Computed values

At the r2SCAN+SOC level, Zn-site B in Sc2ZnSnN4 in Pm (1 out of 4) shows a calculated largest energy gap near the Fermi level of 1.059 eV and a calculated energy gap between occupied and unoccupied states of 0.000 eV. At the DFT-r2SCAN level, the (100) surface of Mg$_{3}$IrCu in Cmcm, #63 (8.9 Å thick film) shows an average nearest-neighbor distance of 2.594 angstrom, a height difference between the highest and lowest nuclei in the film of 7.503 angstrom and a minimum interatomic distance of 2.539 angstrom. At the DFT-PBEsol level, Y$_{3}$Pt$_{2}$Ga$_{4}$ in C2/m, #12 shows a formation energy per atom of -0.97 eV/atom. At the DFT-HSE06 level, P substituting for As in Pb2AsI in R3m (1 in 7) shows a substitution energy of 0.23 eV. According to PET-OMat-S (machine-learned potential), a neutral C vacancy (next to 4 Nb and 2 Ti) in TaNb4TiC3 in Cm (36-atom cell, from the pure elements) has a formation energy of 2.53 eV. According to DFT-PBEsol, Cu substituting for Ti (15-fold site) in Ti5Ge3 in P63/mcm (1 in 20) has an electronic density of states near the Fermi level (within about 0.4 eV) of 0.715 states/eV per atom. According to DFT-r2SCAN, BiSbAs$_{2}$ in Pm, #6 has an electronic density of states near the Fermi level (within about 0.4 eV) of 0.125 states/eV per atom. According to DFT-r2SCAN, YHf$_{2}$N$_{3}$ in P$\bar{3}$m1, #164 has a formation energy per atom of -1.95 eV/atom. At the DFT-HSE06 level, Cs2IrCl4Br2 in I4/mmm shows a largest local spin magnetic moment μ$_{spin}$ of 0.716 Bohr magnetons. According to DFT (LDA), the (010) surface of CsHgFCl$_{2}$ in P2$_{1}$/m, #11 (9.0 Å thick film) (remark: doubtful: the cells may differ in a second way, such as a distortion that only some of them made, so their differences needn't come from the stated change) has a conduction band minimum below the vacuum level of 3.77 eV. According to HISS, Pd-site Au (AuPd) (site 1 of 4) in Hf$_{2}$Pd$_{9}$Sn in P4/mmm, #123 (1 of 18 replaced) has an electronic density of states near the Fermi level (within about 0.4 eV) of 0.190 states/eV per atom. At the DFT-PBEsol level, Te substituting for I in BiSeI in Pnma (1 in 8) shows a substitution energy of 1.71 eV. At the DFT-r2SCAN level, Zr2CoNi2PdGe3 in Amm2 shows a mean atomic volume of 14.7 Å³/atom. At the PET-OMat-S (machine-learned potential) level, YInS$_{2}$ in R3m, #160 shows a mean atomic volume of 26.1 Å³/atom. At the DFT-r2SCAN level, Ti3MoC3 in Cmcm shows a formation energy per atom of -0.82 eV/atom. According to MACE-MPA-0 (machine-learned potential), a neutral vacancy on the In sublattice (VIn) in InAlNSb in P3m1, #156 (36-atom supercell, referenced to the pure elements) has a formation energy of 0.91 eV. At the PET-OMAD-S (machine-learned potential) level, Nb$_{4}$C$_{2}$SiGe in P$\bar{6}$m2, #187 shows a Hill shear modulus of 101.7 GPa, a polycrystalline Young's modulus (Hill) of 258.7 GPa, a C11 of 284.6 GPa, a C12 of 123.1 GPa, a C13 of 151.0 GPa and a C33 of 287.1 GPa. At the PBEsol+SOC level, a (100)-oriented surface of TbRh2Ge2 in I4/mmm (8.2 Å slab) shows an electron work function of 4.16 eV. At the DFT-r2SCAN level, a neutral Sn vacancy in Sr3PdSn3Bi2 in P31m (27-atom cell) shows an electronic density of states near the Fermi level (within about 0.4 eV) of 0.410 states/eV per atom. According to DFT (LDA), a neutral Sb vacancy (site 1 of 3) in Ga8AsSb7 in P2 (32-atom cell, from the pure elements) (remark: doubtful: it includes the strain energy of another functional's geometry) has a formation energy of 2.97 eV. According to HISS, the (110) surface of WMn$_{2}$Si in Fm$\bar{3}$m, #225 (4.1 Å thick film) (remark: doubtful: it includes the strain energy of another functional's geometry) has a specific surface energy of 1.43 J/m2. According to SevenNet-l3i5 (machine-learned potential), Mg$_{4}$Pb$_{4}$TeS$_{3}$Se$_{4}$ in P1, #1 has a formation energy per atom of -0.84 eV/atom. At the DFT-r2SCAN level, the (110) surface of Pd2Au2Cu in C2/m (14.1 Å film) shows a specific surface energy of 1.53 J/m2. At the rev-vdW-DF2+U level, a sheet of FeC6Sn2N6 in P-3 (1 layer) shows an ionization potential (IP) of 5.98 eV.